Relaxed structures from a DFT study of these cases:
- an O vacancy with added N near the interface of amorphous La2O3 on amorphous SiO2
- an O vacancy near the interface of amorphous La2O3 on amorphous SiO2

They can include metastable forms and reference structures, such as a clean host or a free molecule. Learned potentials proposed many of the starting structures, and made any amorphous part.

A periodic cell (La36NO123Si35, charge +2, net moment 1 μB), relaxed in r2SCAN:
195
Lattice="11 0 0 0 11 0 0 0 26.0342" pbc="T T T"
Si 1.379 3.904 0.045
La 4.905 10.503 0
O 4.578 5.827 0.066
O 5.741 8.145 0.281
O 0.889 8.207 0.289
La 1.343 0.854 0.449
O 7.417 10.87 0.54
La 8.712 3.006 0.742
O 9.964 0.515 0.795
O 2.747 3.355 0.804
La 10.353 6.406 0.824
O 0.12 3.362 0.915
O 3.016 10.377 1.063
La 2.801 7.175 1.334
O 6.042 3.343 1.519
O 8.767 5.022 2.148
La 7.237 9.074 2.443
O 5.378 10.668 2.398
O 0.916 6.166 2.545
O 9.517 8.451 2.615
La 6.412 5.44 2.683
O 1.269 0.876 2.901
O 8.528 2.069 2.866
O 4.075 5.861 2.927
La 10.023 0.069 3.248
La 2.67 4.015 3.207
La 6.269 1.678 3.35
O 2.606 8.358 3.393
La 3.175 10.612 3.419
O 6.334 7.584 4.005
O 3.795 2.272 4.193
La 9.578 3.959 4.176
La 0.173 7.652 4.167
O 7.881 10.304 4.398
O 6.807 4.14 4.463
O 0.94 3.802 4.728
O 10.174 1.725 5.014
La 3.93 7.226 4.971
O 0.247 9.912 4.964
La 1.4 1.635 5.47
O 3.478 5.037 5.617
O 6.266 1.524 5.683
O 9.954 5.794 5.676
La 7.315 8.51 6.038
O 3.056 10.597 5.956
La 5.234 3.538 6.109
O 1.706 7.46 6.151
La 8.393 0.965 6.287
La 1.298 5.189 6.686
O 5.193 8.131 6.887
La 1.252 9.6 7.026
O 1.537 2.773 7.535
O 8.671 3.021 7.573
O 7.295 10.344 7.628
La 4.744 10.587 7.723
O 10.435 0.209 7.832
La 8.731 5.531 7.807
O 8.648 7.849 7.852
O 6.14 4.879 8.05
O 4.941 1.986 8.298
O 10.846 5.056 8.65
O 2.794 5.371 8.806
O 2.595 10.469 8.793
La 10.559 2.463 8.93
La 4.825 6.723 8.96
La 9.087 9.791 9.091
La 6.97 2.865 9.235
La 3.14 3.113 9.173
O 4.946 9.014 9.728
O 8.785 1.319 10.071
O 8.325 4.602 10.141
La 1.012 5.971 10.426
O 0.221 8.344 10.495
O 1.226 3.135 10.666
La 2.543 9.403 10.749
O 3.046 7.135 11.04
O 5.986 6.628 11.173
O 3.992 3.739 11.448
O 8.374 9.74 11.351
O 6.35 2.304 11.562
La 6.184 8.932 11.646
O 4.24 10.665 11.978
La 7.907 5.329 12.143
La 8.395 1.087 12.25
Si 5.216 3.133 12.343
La 10.131 8.684 12.611
La 1.834 2.791 12.739
O 10.464 6.2 12.699
La 4.208 6.128 12.756
O 1.808 5.133 13.028
O 1.421 9.596 13.016
O 0.1 1.376 13.051
O 5.83 4.387 13.142
O 8.803 3.291 13.199
O 4.345 2.073 13.31
O 8.044 7.619 13.296
Si 4.417 0.436 13.353
N 6.112 0.014 13.683
Si 0.46 5.598 13.819
O 5.564 7.824 13.887
O 9.479 10.615 13.945
O 3.248 0.077 14.402
Si 10.58 0.68 14.437
Si 1.959 10.066 14.455
O 10.84 4.271 14.551
Si 7.036 7.758 14.565
Si 9.439 3.389 14.671
O 6.644 0.572 14.811
O 0.878 6.703 14.96
O 0.806 10.936 15.23
O 9.882 1.932 15.266
O 3.491 6.237 15.349
O 2.48 8.754 15.26
O 7.39 9.086 15.443
O 8.333 4.107 15.624
O 7.318 6.526 15.589
Si 2.204 7.246 15.729
O 5.658 4.649 16.123
Si 6.964 10.488 16.061
Si 7.238 5.09 16.312
Si 4.251 5.321 16.537
O 8.082 0.202 16.95
O 3.127 4.216 16.891
O 5.563 10.38 16.855
O 2.127 7.259 17.341
O 0.983 2.894 17.776
O 4.524 6.342 17.76
O 7.617 5.133 17.897
Si 8.392 1.125 18.241
O 7.657 2.566 18.179
Si 2.409 3.532 18.175
O 9.987 1.32 18.348
Si 3.421 7.397 18.338
O 4.009 8.882 18.335
Si 5.235 9.915 18.373
O 3.43 2.388 18.664
Si 10.813 2.61 18.869
Si 8.166 3.954 18.871
O 9.79 3.873 18.953
O 6.601 9.225 18.952
O 4.817 0.203 19.253
O 2.026 4.626 19.313
O 7.846 0.428 19.584
Si 3.766 1.29 19.801
O 3.028 6.973 19.821
Si 7.605 9.904 20.04
O 9.066 9.223 20.223
O 2.419 0.527 20.268
O 0.472 2.299 20.324
O 7.596 4.104 20.377
Si 2.582 5.574 20.498
O 4.415 2.128 21.034
Si 1.123 1.031 21.117
O 3.869 4.795 21.074
O 0.396 8.293 21.163
O 0.002 10.881 21.173
Si 10.274 9.449 21.307
O 6.742 9.911 21.396
O 1.538 5.997 21.67
Si 4.411 3.512 21.867
Si 7.459 3.874 21.967
Si 1.38 7.537 22.207
O 2.911 8.137 22.245
O 5.888 3.851 22.388
O 8.079 2.451 22.47
O 1.69 1.486 22.561
O 9.555 9.386 22.746
O 8.113 5.1 22.778
Si 6.321 10.067 22.913
O 3.51 3.332 23.209
O 4.77 9.718 23.232
O 6.448 0.579 23.462
Si 3.886 8.37 23.492
O 0.83 7.792 23.706
Si 7.599 1.685 23.828
Si 2.484 2.173 23.787
O 4.927 7.192 23.849
O 7.199 9.054 23.814
Si 8.785 8.724 23.975
O 9.017 7.147 24.118
Si 8.312 5.686 24.271
O 8.836 0.887 24.527
O 1.364 2.953 24.691
O 0.988 10.362 24.717
O 3.412 1.331 24.816
O 6.993 2.695 24.908
O 3.024 8.633 24.855
Si 1.321 8.835 24.911
O 6.881 5.947 25.04
O 9.228 4.846 25.253
Si 5.555 6.861 25.337
O 9.242 9.364 25.384
La 4.883 3.561 25.628
Si 8.856 10.885 25.849
O 1.411 5.482 25.885

A periodic cell (La36NO123Si35, charge +2, net moment 1 μB), relaxed in HSE06:
195
Lattice="11 0 0 0 11 0 0 0 26.0342" pbc="T T T"
La 4.929 10.474 0.014
Si 1.355 3.883 0.055
O 5.67 8.141 0.262
O 0.93 8.199 0.271
La 1.348 0.843 0.432
O 7.415 10.829 0.58
O 9.968 0.456 0.838
La 8.739 3.014 0.781
O 2.731 3.359 0.82
O 0.117 3.261 0.895
La 10.338 6.463 0.863
O 3.041 10.396 1.062
La 2.804 7.164 1.332
O 6.011 3.4 1.571
O 8.827 4.968 2.211
O 5.397 10.695 2.43
O 0.957 6.191 2.548
La 7.279 9.098 2.521
O 9.491 8.271 2.56
La 6.487 5.459 2.739
O 1.3 0.851 2.909
O 8.54 2.061 2.919
O 4.137 5.874 2.927
La 2.738 4.059 3.21
La 10.094 0.109 3.288
La 6.263 1.724 3.338
O 2.684 8.349 3.39
La 3.195 10.582 3.395
O 6.37 7.6 4.053
O 3.799 2.308 4.231
La 9.637 3.941 4.218
La 0.177 7.607 4.176
O 6.835 4.2 4.513
O 7.975 10.23 4.46
O 1.011 3.843 4.73
O 0.256 9.826 4.91
La 3.981 7.223 4.969
O 10.268 1.721 5.051
La 1.542 1.688 5.449
O 6.363 1.582 5.635
O 3.553 5.055 5.638
O 10.006 5.762 5.727
O 3.066 10.653 5.968
La 5.302 3.558 6.142
O 1.74 7.436 6.122
La 7.352 8.5 6.101
La 8.433 0.97 6.281
La 1.382 5.198 6.709
O 5.226 8.14 6.938
La 1.288 9.579 6.976
O 1.679 2.773 7.538
O 8.725 3.001 7.611
O 7.355 10.355 7.635
La 4.756 10.548 7.778
O 10.501 0.161 7.865
La 8.832 5.513 7.862
O 8.665 7.829 7.92
O 6.136 4.835 8.117
O 5.026 1.938 8.334
O 10.942 5.057 8.683
O 2.888 5.418 8.849
O 2.657 10.181 8.759
La 10.687 2.426 8.887
La 4.904 6.737 9.002
La 9.11 9.816 9.107
La 3.277 3.164 9.191
La 7.051 2.85 9.28
O 5.055 9.061 9.828
O 8.92 1.332 10.074
O 8.374 4.598 10.144
La 1.106 5.984 10.475
O 1.389 2.988 10.592
O 0.373 8.312 10.621
La 2.636 9.378 10.817
O 3.148 7.104 11.138
O 6.088 6.653 11.174
O 8.49 9.758 11.399
O 4.157 3.664 11.538
O 3.606 0.552 11.659
O 6.491 2.243 11.664
La 6.314 8.879 11.68
La 8.043 5.373 12.141
La 8.61 1.169 12.24
N 4.529 10.841 12.308
Si 5.405 3.128 12.448
La 2.076 2.588 12.64
O 10.584 6.182 12.644
La 10.249 8.704 12.678
La 4.302 6.073 12.799
O 0.162 1.465 13.105
O 6.028 4.452 13.113
O 1.849 4.958 13.067
O 1.534 9.73 13.076
O 8.881 3.364 13.229
O 8.16 7.63 13.358
O 4.627 2.227 13.627
Si 0.532 5.565 13.808
Si 4.681 0.623 13.884
O 5.658 7.787 13.863
O 9.562 10.681 13.948
Si 10.638 0.756 14.479
Si 2.03 10.171 14.536
O 3.284 0.242 14.585
O 6.076 0.203 14.575
Si 7.107 7.755 14.594
Si 9.456 3.465 14.727
O 10.769 4.45 14.707
O 0.989 6.795 14.815
O 0.842 0.003 15.292
O 9.919 2.002 15.284
O 2.557 8.836 15.299
O 3.528 6.28 15.365
O 7.372 9.117 15.445
O 7.366 6.54 15.635
O 8.276 4.08 15.666
Si 2.248 7.31 15.696
Si 6.708 10.49 15.929
O 5.643 4.706 16.167
Si 7.234 5.109 16.357
Si 4.232 5.36 16.583
O 7.79 0.442 16.65
O 3.105 4.259 16.935
O 5.459 10.249 16.91
O 2.086 7.284 17.299
O 0.958 2.865 17.727
O 4.473 6.385 17.804
O 7.607 5.163 17.941
Si 8.266 1.165 18.023
O 9.871 1.337 18.117
O 7.556 2.608 18.192
Si 2.371 3.503 18.171
Si 3.326 7.401 18.364
O 3.897 8.884 18.464
Si 5.167 9.861 18.452
O 3.397 2.346 18.617
Si 10.743 2.546 18.759
O 9.762 3.833 18.9
Si 8.144 3.956 18.888
O 6.495 9.136 19.071
O 4.801 0.198 19.275
O 7.813 0.33 19.309
O 1.966 4.52 19.37
Si 3.744 1.292 19.79
O 2.86 6.919 19.8
Si 7.59 9.907 19.998
O 0.356 2.174 20.217
O 9.041 9.218 20.212
O 2.406 0.533 20.276
O 7.639 4.096 20.416
Si 2.503 5.522 20.515
O 4.389 2.164 20.997
Si 1.084 1.01 21.091
O 3.835 4.815 21.082
O 0.346 8.23 21.155
O 0.018 10.816 21.188
Si 10.252 9.408 21.298
O 6.841 10.148 21.4
O 1.487 5.948 21.709
Si 4.392 3.528 21.855
Si 7.449 3.858 21.996
Si 1.351 7.506 22.201
O 2.879 8.107 22.205
O 5.87 3.867 22.364
O 1.632 1.548 22.519
O 8.02 2.422 22.519
O 9.54 9.357 22.736
O 8.11 5.059 22.836
Si 6.319 10.11 22.889
O 4.763 9.718 23.095
O 3.509 3.322 23.202
Si 3.876 8.391 23.423
O 6.407 0.566 23.588
O 0.827 7.798 23.7
Si 2.458 2.179 23.763
O 4.915 7.222 23.805
O 7.173 9.048 23.756
Si 7.561 1.689 23.899
Si 8.752 8.717 23.957
O 8.975 7.144 24.124
Si 8.273 5.689 24.311
O 8.813 0.917 24.598
O 1.361 2.967 24.684
O 0.964 10.362 24.729
O 3.366 1.322 24.793
O 3.032 8.688 24.789
Si 1.331 8.842 24.891
O 6.968 2.711 24.972
O 6.828 5.958 25.043
O 9.171 4.888 25.34
Si 5.497 6.871 25.301
O 9.208 9.364 25.361
La 4.855 3.575 25.665
O 1.349 5.46 25.933
Si 8.848 10.868 25.881
O 4.49 5.834 26.016

A periodic cell (La36NO123Si35, charge +1), relaxed in HSE06:
195
Lattice="11 0 0 0 11 0 0 0 26.0342" pbc="T T T"
La 4.949 10.449 0.044
Si 1.349 3.873 0.092
O 5.643 8.12 0.248
O 0.942 8.188 0.283
La 1.349 0.826 0.448
O 7.409 10.8 0.582
O 9.963 0.422 0.843
La 8.739 3.004 0.807
O 0.11 3.225 0.909
O 2.721 3.343 0.857
La 10.336 6.474 0.943
O 3.061 10.402 1.074
La 2.806 7.132 1.363
O 5.997 3.375 1.584
O 8.836 4.949 2.243
O 5.418 10.662 2.462
O 0.948 6.169 2.615
O 9.545 8.29 2.616
La 7.298 9.089 2.564
La 6.493 5.427 2.776
O 1.282 0.793 2.9
O 8.543 2.024 2.909
O 4.147 5.867 2.917
La 10.104 0.067 3.305
La 2.774 4.032 3.28
La 6.278 1.721 3.393
O 2.696 8.331 3.409
La 3.207 10.579 3.421
O 6.41 7.563 4.045
O 3.745 2.208 4.249
La 9.666 3.934 4.259
La 0.229 7.584 4.278
O 6.8 4.11 4.495
O 8.024 10.189 4.491
O 1.051 3.794 4.809
O 10.26 1.701 5.03
La 4.032 7.248 4.983
O 0.335 9.85 5.034
La 1.511 1.632 5.493
O 3.633 5.043 5.598
O 6.378 1.542 5.672
O 9.962 5.814 5.66
O 3.191 10.453 5.97
La 7.497 8.415 6.117
La 5.329 3.54 6.248
O 1.794 7.423 6.213
La 8.466 0.938 6.332
La 1.576 5.118 6.823
O 5.332 8.1 6.898
La 1.374 9.601 7.049
O 1.757 2.637 7.576
O 8.796 3.008 7.588
O 7.392 10.27 7.587
La 4.938 10.42 7.689
O 10.557 0.209 7.821
La 8.925 5.543 7.878
O 8.848 7.85 7.936
O 6.367 4.923 7.993
O 5.153 1.965 8.3
O 0.039 4.943 8.672
O 2.971 5.393 8.806
O 2.771 10.783 8.841
La 10.687 2.435 8.896
La 4.93 6.642 9.007
La 9.265 9.816 9.189
La 7.101 2.946 9.281
La 3.198 2.096 9.383
O 4.94 8.999 9.697
O 8.918 1.37 10.061
O 8.433 4.669 10.145
La 1.418 5.491 10.48
O 0.185 8.981 10.516
O 1.366 3.049 10.686
La 2.592 9.501 10.835
O 6.059 6.663 11.159
O 3.074 7.132 11.178
O 8.349 9.825 11.391
O 4.095 3.679 11.528
O 3.433 0.671 11.587
O 6.496 2.369 11.586
La 6.192 8.961 11.63
La 8.027 5.417 12.145
La 8.526 1.182 12.222
N 4.524 10.822 12.154
Si 5.367 3.166 12.41
O 10.653 6.25 12.581
La 10.235 8.781 12.614
La 2.125 2.542 12.776
La 4.292 6.123 12.809
O 0.143 1.479 13.085
O 5.983 4.482 13.111
O 1.863 4.934 13.125
O 1.506 9.681 13.083
O 8.837 3.386 13.224
O 8.176 7.636 13.356
O 4.661 2.186 13.565
Si 4.634 0.543 13.697
Si 0.533 5.614 13.78
O 5.665 7.814 13.851
O 9.513 10.723 13.937
O 5.995 0.111 14.492
O 3.221 0.309 14.489
Si 10.607 0.784 14.455
Si 2.012 10.194 14.513
Si 7.115 7.778 14.575
Si 9.434 3.503 14.709
O 10.71 4.53 14.677
O 0.998 6.828 14.81
O 0.808 0.016 15.266
O 9.926 2.049 15.271
O 2.56 8.889 15.322
O 3.53 6.325 15.381
O 7.375 9.127 15.452
O 7.349 6.56 15.63
O 8.257 4.094 15.674
Si 2.244 7.355 15.692
Si 6.655 10.497 15.868
O 5.626 4.73 16.182
Si 7.219 5.132 16.354
O 7.714 0.506 16.571
Si 4.217 5.391 16.588
O 3.085 4.289 16.937
O 5.448 10.241 16.906
O 2.068 7.314 17.299
O 0.94 2.878 17.713
O 4.451 6.402 17.825
O 7.589 5.18 17.945
Si 8.223 1.183 17.955
O 9.833 1.355 18.061
O 7.522 2.622 18.186
Si 2.35 3.519 18.163
Si 3.3 7.421 18.367
Si 5.151 9.871 18.446
O 3.873 8.903 18.48
O 3.375 2.36 18.606
Si 10.713 2.545 18.726
O 9.74 3.836 18.885
Si 8.122 3.964 18.882
O 6.457 9.136 19.103
O 7.794 0.312 19.227
O 4.786 0.217 19.261
O 1.945 4.521 19.376
Si 3.733 1.311 19.779
O 2.821 6.931 19.798
Si 7.574 9.928 19.985
O 0.319 2.159 20.186
O 9.024 9.238 20.215
O 2.397 0.555 20.28
O 7.636 4.089 20.42
Si 2.483 5.53 20.514
O 4.381 2.186 20.981
Si 1.066 1.026 21.084
O 3.822 4.834 21.079
O 0.319 8.227 21.163
O 0.017 10.816 21.188
Si 10.236 9.418 21.3
O 6.858 10.229 21.396
O 1.467 5.948 21.711
Si 4.38 3.544 21.851
Si 7.441 3.841 22.001
Si 1.33 7.505 22.206
O 2.855 8.11 22.196
O 5.86 3.878 22.358
O 1.597 1.583 22.513
O 7.989 2.394 22.517
O 9.531 9.378 22.74
O 8.125 5.014 22.857
Si 6.306 10.126 22.875
O 4.753 9.714 23.04
O 3.494 3.333 23.192
Si 3.864 8.398 23.405
O 6.377 0.563 23.619
O 0.818 7.79 23.709
O 7.157 9.053 23.729
Si 2.438 2.198 23.763
O 4.899 7.225 23.784
Si 7.545 1.678 23.914
Si 8.733 8.713 23.944
O 8.95 7.139 24.068
Si 8.268 5.686 24.32
O 8.798 0.896 24.603
O 1.359 2.994 24.696
O 0.947 10.35 24.74
O 3.344 1.331 24.782
O 3.029 8.701 24.773
Si 1.329 8.833 24.901
O 6.968 2.712 24.982
O 6.81 5.954 25.022
Si 5.472 6.855 25.28
O 9.16 4.923 25.382
O 9.187 9.337 25.359
La 4.839 3.55 25.694
Si 8.841 10.845 25.887
O 1.334 5.452 25.996
O 4.459 5.814 25.977

A periodic cell (La36NO123Si35, net moment 1 μB), relaxed in HSE06:
195
Lattice="11 0 0 0 11 0 0 0 26.0342" pbc="T T T"
Si 1.341 3.887 0.086
La 4.909 10.435 0.075
O 5.679 8.099 0.271
O 0.941 8.189 0.32
La 1.32 0.854 0.465
O 7.395 10.804 0.586
O 9.953 0.429 0.827
La 8.705 3.014 0.787
O 0.093 3.239 0.884
O 2.703 3.352 0.86
La 10.308 6.482 0.945
O 3.021 10.463 1.078
La 2.782 7.042 1.393
O 6.048 3.312 1.561
O 8.781 4.974 2.209
O 5.383 10.595 2.441
La 7.242 9.024 2.526
O 0.878 6.15 2.617
O 9.52 8.315 2.61
O 8.551 2.032 2.846
La 6.45 5.356 2.797
O 1.233 0.828 2.916
O 4.099 5.773 2.915
La 10.031 0.04 3.28
La 2.736 3.885 3.331
La 6.29 1.61 3.406
O 2.692 8.307 3.388
La 3.148 10.612 3.446
O 6.377 7.506 4.027
O 3.946 2.171 4.093
La 9.608 3.922 4.228
La 0.187 7.583 4.276
O 7.922 10.236 4.409
O 6.89 4.053 4.519
O 0.987 3.664 4.834
O 10.105 1.671 5.003
La 3.987 7.197 4.962
O 0.284 9.859 5.037
O 3.579 4.956 5.56
O 9.98 5.806 5.613
La 1.228 1.524 5.684
O 6.283 1.455 5.719
O 3.116 10.478 5.899
La 7.411 8.474 6.102
La 5.312 3.515 6.211
O 1.791 7.4 6.168
La 8.408 0.986 6.393
La 1.488 5.08 6.785
O 5.253 8.139 6.851
La 1.385 9.539 7.045
O 8.719 3.069 7.535
O 1.515 2.702 7.623
O 7.368 10.279 7.585
La 4.894 10.545 7.626
O 10.574 0.31 7.734
La 8.851 5.585 7.806
O 8.845 7.897 7.842
O 6.303 4.963 7.952
O 5.06 2.012 8.262
O 10.951 5.079 8.604
O 2.909 5.35 8.742
O 2.754 10.777 8.656
La 10.528 2.622 9.05
La 4.806 6.655 8.964
La 9.341 9.856 9.102
La 6.998 2.994 9.242
La 3.063 2.273 9.369
O 4.938 9.1 9.706
O 8.737 1.339 10.011
O 8.528 4.592 10.082
La 1.327 5.676 10.424
O 0.288 8.954 10.351
O 1.213 3.339 10.639
La 2.615 9.695 10.709
O 6.065 6.497 11.013
O 3.118 7.179 11.02
O 2.829 0.976 11.259
O 8.511 9.72 11.291
O 6.497 2.639 11.534
O 4.04 3.793 11.503
La 6.382 8.776 11.469
La 7.968 5.296 12.09
La 8.288 1.055 12.19
Si 5.301 3.288 12.39
N 5.785 10.937 12.428
La 10.293 8.757 12.52
La 2.017 2.521 12.648
O 10.665 6.293 12.558
La 4.197 6.159 12.736
O 10.953 1.493 12.846
O 1.579 9.565 12.975
O 1.892 5.033 13.092
O 8.737 3.308 13.204
O 5.886 4.566 13.181
O 8.168 7.592 13.273
O 4.625 2.214 13.467
Si 4.955 0.633 13.731
O 5.664 7.779 13.74
Si 0.541 5.633 13.751
O 9.596 10.633 13.925
O 3.518 0.023 14.182
Si 10.636 0.803 14.273
Si 2.138 10.172 14.341
Si 7.102 7.778 14.485
Si 9.422 3.465 14.641
O 10.702 4.49 14.557
O 6.079 0.536 14.907
O 0.965 6.802 14.86
O 1.041 0.237 14.951
O 9.969 2.021 15.189
O 2.49 8.911 15.316
O 7.308 9.188 15.285
O 3.525 6.366 15.393
O 8.289 4.118 15.634
O 7.358 6.607 15.607
Si 2.22 7.375 15.701
Si 6.722 10.509 15.977
O 5.651 4.773 16.187
Si 7.251 5.161 16.312
Si 4.238 5.431 16.578
O 7.882 0.293 16.788
O 3.12 4.315 16.947
O 5.505 10.132 16.968
O 2.081 7.365 17.317
O 0.996 2.872 17.732
O 4.461 6.431 17.831
O 7.639 5.17 17.908
Si 8.322 1.141 18.078
O 9.928 1.33 18.156
O 7.612 2.594 18.164
Si 2.402 3.53 18.166
Si 3.309 7.438 18.388
Si 5.195 9.852 18.511
O 3.435 2.373 18.605
O 3.905 8.904 18.586
Si 10.782 2.562 18.765
Si 8.175 3.96 18.849
O 9.796 3.848 18.882
O 6.526 9.162 19.162
O 4.837 0.229 19.282
O 7.866 0.389 19.42
O 1.977 4.515 19.388
Si 3.775 1.323 19.782
O 2.811 6.931 19.809
Si 7.617 9.952 20.067
O 0.382 2.204 20.235
O 2.433 0.568 20.273
O 9.061 9.241 20.264
O 7.676 4.079 20.389
Si 2.491 5.533 20.529
O 4.403 2.2 20.991
Si 1.115 1.038 21.1
O 3.834 4.85 21.099
O 0.343 8.239 21.21
O 0.06 10.832 21.201
Si 10.272 9.439 21.344
O 6.862 10.197 21.46
O 1.471 5.943 21.728
Si 4.407 3.56 21.858
Si 7.474 3.838 21.972
Si 1.344 7.495 22.246
O 2.872 8.091 22.234
O 5.895 3.903 22.325
O 1.655 1.572 22.53
O 7.997 2.381 22.493
O 8.166 5.008 22.827
O 9.553 9.423 22.778
Si 6.3 10.124 22.932
O 4.75 9.706 23.096
O 3.535 3.34 23.206
Si 3.872 8.381 23.451
O 6.356 0.58 23.631
O 0.835 7.776 23.748
Si 2.473 2.212 23.781
O 4.909 7.21 23.815
O 7.167 9.062 23.779
Si 7.544 1.683 23.899
O 8.971 7.147 24.019
Si 8.748 8.722 23.96
Si 8.301 5.689 24.289
O 8.78 0.876 24.588
O 1.377 3.015 24.683
O 3.37 1.352 24.808
O 3.039 8.681 24.82
O 0.963 10.343 24.751
O 6.981 2.743 24.942
Si 1.338 8.829 24.943
O 6.851 5.965 25
O 9.2 4.932 25.346
Si 5.507 6.836 25.303
O 9.188 9.325 25.387
La 4.842 3.509 25.729
Si 8.824 10.842 25.89
O 1.331 5.465 25.986
O 4.513 5.782 26.005

A periodic cell (La36NO123Si35, net moment 1 μB), relaxed in HSE06:
195
Lattice="11 0 0 0 11 0 0 0 26.0342" pbc="T T T"
Si 1.353 3.879 0.07
La 4.899 10.422 0.103
O 5.685 8.092 0.268
O 0.967 8.17 0.333
La 1.33 0.867 0.474
O 7.406 10.805 0.602
O 9.97 0.408 0.834
La 8.707 3 0.773
O 0.1 3.253 0.875
O 2.712 3.343 0.852
La 10.321 6.447 0.906
O 3.013 10.477 1.105
La 2.804 6.989 1.388
O 6.104 3.28 1.546
O 8.793 4.949 2.196
O 9.496 8.212 2.541
La 7.257 8.977 2.5
O 5.378 10.56 2.456
O 0.909 6.108 2.587
O 8.597 2.039 2.846
La 6.479 5.313 2.804
O 1.294 0.922 2.941
O 4.109 5.693 2.924
La 10.065 0.052 3.293
La 2.725 3.812 3.34
La 6.344 1.538 3.401
O 2.77 8.275 3.371
La 3.114 10.584 3.477
O 6.388 7.479 4.029
O 4.1 2.239 4.101
La 9.607 3.881 4.218
La 0.167 7.541 4.205
O 7.945 10.217 4.37
O 6.979 4.083 4.565
O 0.36 9.801 4.843
O 0.988 3.638 4.875
La 4.005 7.107 4.94
O 10.103 1.631 5.043
O 3.564 4.895 5.604
O 9.999 5.771 5.627
O 6.364 1.441 5.713
La 1.219 1.506 5.789
O 2.995 10.716 5.969
O 1.793 7.319 6.061
La 7.364 8.53 6.09
La 5.331 3.454 6.16
La 8.454 0.973 6.479
La 1.427 5.101 6.758
O 5.211 8.167 6.836
La 1.335 9.416 7.003
O 8.713 3.072 7.58
O 7.347 10.285 7.638
O 10.572 0.026 7.667
O 1.447 2.753 7.738
La 8.79 5.578 7.743
La 4.827 10.524 7.71
O 8.781 7.875 7.816
O 6.267 4.934 8.045
O 4.993 2.019 8.268
O 10.899 5.233 8.601
O 2.772 9.942 8.652
O 2.893 5.376 8.833
La 4.824 6.751 9.007
La 9.31 9.76 9.138
La 10.526 2.848 9.212
La 6.992 2.954 9.244
La 3.137 2.912 9.368
O 5.162 9.093 9.742
O 8.862 1.353 10.025
O 8.568 4.498 10.124
La 1.174 6.066 10.43
O 0.139 8.554 10.511
O 1.14 3.666 10.727
O 2.651 1.207 10.925
La 2.792 9.775 10.869
O 6.114 6.531 11.068
O 3.176 7.258 11.1
O 8.507 9.8 11.383
O 4.144 3.811 11.502
O 6.487 2.404 11.556
La 6.394 8.81 11.587
La 8.017 5.333 12.103
La 8.484 1.127 12.199
Si 5.358 3.19 12.393
N 4.861 10.541 12.415
La 1.983 2.589 12.563
O 10.677 6.265 12.629
La 10.278 8.749 12.633
La 4.243 6.106 12.753
O 0.002 1.481 13.003
O 1.539 9.726 13.072
O 8.813 3.359 13.22
O 5.985 4.457 13.162
O 1.953 5.059 13.194
O 8.182 7.581 13.337
O 4.575 2.13 13.401
Si 4.713 0.542 13.778
Si 0.576 5.624 13.818
O 5.676 7.725 13.819
O 9.49 10.702 13.971
Si 10.576 0.797 14.418
O 3.306 0.24 14.54
Si 2.028 10.22 14.513
O 10.748 4.483 14.637
Si 7.114 7.761 14.552
O 6.039 0.41 14.727
Si 9.44 3.498 14.689
O 0.951 6.822 14.911
O 0.836 0.104 15.208
O 9.914 2.049 15.275
O 7.324 9.175 15.332
O 3.527 6.37 15.417
O 2.491 8.904 15.359
O 8.284 4.142 15.651
O 7.383 6.619 15.686
Si 2.223 7.369 15.741
Si 6.695 10.525 15.922
O 5.651 4.776 16.189
Si 7.248 5.164 16.353
Si 4.239 5.43 16.596
O 7.826 0.379 16.704
O 5.484 10.193 16.937
O 3.123 4.313 16.96
O 2.087 7.341 17.356
O 0.994 2.875 17.739
O 7.628 5.169 17.945
O 4.477 6.422 17.851
Si 8.303 1.152 18.033
O 9.91 1.332 18.128
O 7.596 2.601 18.168
Si 2.398 3.534 18.179
Si 3.328 7.432 18.41
Si 5.195 9.866 18.479
O 3.432 2.382 18.624
O 3.914 8.907 18.558
Si 10.773 2.55 18.759
O 9.79 3.836 18.893
Si 8.169 3.951 18.869
O 6.524 9.156 19.114
O 4.84 0.229 19.273
O 7.861 0.359 19.356
O 1.975 4.529 19.394
Si 3.778 1.317 19.785
O 2.853 6.933 19.841
Si 7.615 9.935 20.032
O 0.375 2.18 20.226
O 2.438 0.555 20.267
O 9.059 9.23 20.251
O 7.667 4.063 20.401
Si 2.505 5.53 20.544
O 4.412 2.179 21.002
Si 1.117 1.02 21.093
O 3.84 4.827 21.107
O 0.335 8.218 21.216
O 0.066 10.812 21.187
Si 10.27 9.424 21.335
O 6.858 10.184 21.427
O 1.485 5.941 21.743
Si 4.413 3.539 21.869
Si 7.476 3.825 21.983
O 2.868 8.101 22.242
O 5.899 3.881 22.342
Si 1.345 7.493 22.258
O 1.66 1.552 22.524
O 8.017 2.372 22.495
O 8.168 5.009 22.815
O 9.556 9.424 22.771
Si 6.312 10.107 22.908
O 4.76 9.698 23.079
O 3.538 3.319 23.213
Si 3.876 8.384 23.452
O 6.384 0.558 23.612
O 7.173 9.034 23.747
Si 2.478 2.185 23.779
O 4.903 7.203 23.817
O 0.841 7.779 23.76
Si 7.557 1.667 23.895
O 8.997 7.139 24.014
Si 8.755 8.713 23.951
Si 8.312 5.686 24.276
O 8.792 0.876 24.603
O 1.379 2.983 24.681
O 3.375 1.326 24.807
O 3.053 8.694 24.825
O 0.964 10.338 24.775
O 6.98 2.729 24.928
O 6.869 5.975 24.988
Si 1.35 8.826 24.96
O 9.204 4.912 25.324
Si 5.518 6.83 25.298
O 9.18 9.319 25.381
La 4.859 3.488 25.739
O 1.357 5.453 25.941
Si 8.833 10.834 25.899
O 4.542 5.763 26.006
